Computed values

kagome-staircase nickel orthovanadate, Ru-for-vanadium substitution, 1/4 substitution by r²SCAN => net spin moment of the cell 11 μB, largest spin moment on one atom 1.623 μB
AgBiSBr2 [Cmcm], neutral Ag vacancy, 30-atom cell by LDA (remark: doubtful) => net spin moment of the cell 0.000 μB, largest spin moment on one atom 0.000 μB
Ba2BiTaO6 [C2/m], Ge-for-Ta substitution, 1/4 substitution by N12 (remark: doubtful) => net spin moment of the cell 0.917 μB
ordered CdS0.5Se0.5 [Pmm2], neutral missing Cd atom (next to 4 Se), supercell size: 24 atoms by GGA-PBEsol (remark: doubtful) => net spin moment of the cell 0.320 μB, largest spin moment on one atom 0.058 μB
YLu2ScO6 [R3], neutral missing Lu atom (site 1 of 2), supercell size: 30 atoms by r²SCAN => net spin moment of the cell 3 μB, largest spin moment on one atom 0.845 μB
cubic perovskite strontium ferrate(IV), Zr-for-Sr substitution, 25% Zr doping by HSE => net spin moment of the cell 17.98 μB, largest spin moment on one atom 3.963 μB
AgMnBr3 [C2/m], Hg-for-Ag substitution, 25% Hg doping by r²SCAN => net spin moment of the cell 19 μB, largest spin moment on one atom 4.502 μB
silicon dioxide [P1], Be-for-Si substitution (site 2 of 4), 1/8 substitution by GGA-PBEsol => net spin moment of the cell 2 μB, largest spin moment on one atom 0.436 μB
CaSc2MoO6 [R3], neutral Sc-on-Mo antisite, 40-atom cell by r²SCAN => net spin moment of the cell 5 μB, largest spin moment on one atom 1.006 μB
Ba3SrTa2O9 [P63/m], neutral Sr-on-Ta antisite, supercell size: 30 atoms by r²SCAN => net spin moment of the cell 3.001 μB
cubic barium tin oxide, Mg-for-Sn substitution, 1/8 substitution by GGA-PBEsol (remark: doubtful: the moment doesn't fit the electron count, so bands are partly filled on this k-mesh) => net spin moment of the cell 0.954 μB, largest spin moment on one atom 0.083 μB
mcbirneyite (copper(II) orthovanadate), Ag-for-Cu substitution (5-fold site), 1/6 substitution by r2SCAN+rVV10 (remark: doubtful: the run may have ended in a false, metastable or unconverged electronic or spin state) => net spin moment of the cell 6 μB, largest spin moment on one atom 0.692 μB
Y3Sc2In2N7 [Imm2], neutral missing Y atom (site 3 of 3), supercell size: 28 atoms by PBEsol+SOC => net spin moment of the cell 1.043 μB, largest spin moment on one atom 0.148 μB, largest orbital moment on one atom, in size 0.001 μB
MgScCrS4 [Imma], Hf-for-Sc substitution, 1/4 substitution by GGA-PBEsol (remark: doubtful: the moment doesn't fit the electron count, so bands are partly filled on this k-mesh) => net spin moment of the cell 12.55 μB, largest spin moment on one atom 2.854 μB
V3SnO8 [P1], Ga-for-vanadium substitution (site 3 of 3), 1/9 substitution by r2SCAN+rVV10 => net spin moment of the cell 7 μB, largest spin moment on one atom 0.946 μB
GaAl2PSb2 [P3m1], S-for-P substitution (next to 3 Al and 1 Ga), 1/6 substitution by CAM-B3LYP (remark: doubtful) => net spin moment of the cell 0.500 μB, largest spin moment on one atom 0.028 μB